DFT results

Q: What does HSE06 on r²SCAN+rVV10 geometries give for Sc-doped layered hexagonal ZnO with charge-compensating cation vacancies (Sc on 12.5%, vacancies on 6.25% of cation sites), layers held flat (0 GPa, Zn39Sc6O48 quasirandom supercell, single configuration) (remark: this method missed its lab check)?
A: The calculated band gap (counting any defect levels) is 3.07 eV.